First-principles data

When SnCo4MnZr2Sb2 (P3m1, No. 156) (double counting: fixed, bands: r2scan, kelvin: 600) is calculated with r²SCAN+DMFT at 600 K with a fixed double counting, paramagnetic, with an assumed rate for phonons, the DMFT-calculated specific electrical resistance at 600 K is 468 μΩ cm and the paramagnetic DMFT Seebeck coefficient at 600 K is -30 μV/K.

We ran PBEsol+DMFT at 600 K, paramagnetic, with an assumed rate for phonons on strontium manganese vanadium oxide (Sr3MnV2O8) (Pmc21, No. 26) (double counting: following, bands: pbesol, kelvin: 600) (remark: with mostly assumed scattering) and found that its DMFT-calculated specific electrical resistance at 600 K is 206 μΩ cm and its thermopower at 600 K from DMFT is -10 μV/K.

We ran r²SCAN+DMFT at 600 K with a fixed double counting, paramagnetic, with an assumed rate for phonons on Zr2Co6B (Fm-3m) (remark: with mostly assumed scattering) and found that its DMFT-calculated specific electrical resistance at 600 K is 50 μΩ cm.

When strontium dysprosium manganese oxide (Sr3DyMn2O8) (Amm2, No. 38) is calculated with PBEsol+DMFT at 600 K, paramagnetic, with an assumed rate for phonons, the DMFT-calculated specific electrical resistance at 600 K is 2829 μΩ cm and the thermopower at 600 K from DMFT is 1 μV/K.